First-principles data

PBE+D3(BJ) gives neutral antisite tin on the bismuth sublattice (site 2 of 4) in a sheet of ordered Sn0.5Ge0.5Bi2Se2Te2 (28-atom cell) a theoretical widest gap near the Fermi level of 0.247 eV and a theoretical gap between filled and empty levels of 0.000 eV.

PBE+D3(BJ) gives monoclinic ordered BiSb3Se0.5S0.5Te5 (space group #6) a density of 6.842 g/cm³, a mean distance to the nearest neighbour of 3.007 Å, a lattice constant a of 7.356 Å, a lattice constant b of 4.248 Å, a lattice constant c of 19.84 Å and a β of the conventional cell of 97.10 °.

DFT-PBEsol predicts that a (11-20)-oriented surface of V2CAs MAX phase (6.1 Å film) has a work function of 4.48 eV.

DFT-PBEsol gives a (10-10) film of SnCu (about 7 Å thick) a work function of 4.26 eV.

DFT-PBEsol gives a (010)-oriented surface of orthorhombic FeCoNi (space group #44) (3.5 Å film) a surface energy of 2.81 J/m².

PBE+D3(BJ) gives a free-standing 2D crystal of tetragonal ordered Sn0.5Ge0.5S2 (space group #88) (1 layer) an electron affinity of 4.46 eV.

DFT (LDA) predicts that a neutral vacancy on the magnesium sublattice in bridgmanite (magnesium metasilicate) (space group #62) (40-atom cell, from the pure elements) has a defect formation energy of 8.81 eV.

DFT-PBEsol predicts that rhombohedral InAlS3 (space group #161) has an elastic constant C33 of 137.3 GPa, an elastic constant C44 of 34.02 GPa, a highest zone-centre vibration of the computed cell of 366.1 cm⁻¹, a Poisson's ratio (Hill average) of 0.306, a longitudinal speed of sound in a polycrystal of 5.846 km/s and a transverse speed of sound in a polycrystal of 3.090 km/s.